Simulation summary

[r2SCAN+rVV10] MgPd₂Cu [#123]: density of states within about 0.2 eV of the Fermi level = 0.208 states/eV per atom, mean Fermi velocity = 8.241 10⁵ m/s